Simulation summary

| Crystal | Symmetry | Case | Theory | Remark | Result |
|---|---|---|---|---|---|
| Ga3AlP2Sb2 | R3m | Ge substituting for Ga (site 1 of 3), 1 in 12 | DFT (r2SCAN) | - | DOS near E$_{F}$ (about ±0.4 eV) 0.092 states/eV per atom |
| V2MoCr | Fm-3m | (110) surface, 6.3 Å film | DFT (r2SCAN) | - | electron work function 4.83 eV |
| cubic TiTaNbIr | F-43m | (110) slab, 6.7-Å-thick slab | BLYP | - | DOS near E$_{F}$ (about ±0.2 eV) 1.182 states/eV per atom |
| Sc4As2SbSe | P2/m | - | v2-sregTM | - | DOS near E$_{F}$ (about ±0.4 eV) 0.327 states/eV per atom |
| monoclinic Hf$_{5}$Zr$_{2}$N$_{2}$ | C2/m | B substitutional on N, substitution level 1/8 | MACE-MPA-0 (machine-learned potential) | - | ΔE$_{sub}$ 2.87 eV |
| monoclinic Al$_{2}$Te$_{2}$BrI | Cm | P substitutional on Te (site 1 of 2), substitution level 1/12 | r²SCAN+D3(BJ) | - | ΔE$_{sub}$ 1.70 eV |
| monoclinic V$_{5}$S$_{8}$ | C2/m | Cd substitutional on vanadium (site 1 of 3), substitution level 1/10 | DFT (r2SCAN) | - | DOS near E$_{F}$ (about ±0.4 eV) 0.431 states/eV per atom; spin polarization P close to the Fermi level 14.57 %; cell spin magnetic moment 12.15 Bohr magnetons; largest atomic spin magnetic moment 1.736 Bohr magnetons |
| ZrWMo2S8 | P-6m2 | Fe substituting for Mo, 1 in 6 | DFT (r2SCAN) | doubtful: it includes the strain energy of another functional's geometry | ΔE$_{sub}$ 3.37 eV |